With MACE-MPA-0 (machine-learned potential), we obtain for Mg8Ga (space group I4/mmm) a cell volume per atom of 22.0 Å³ per atom.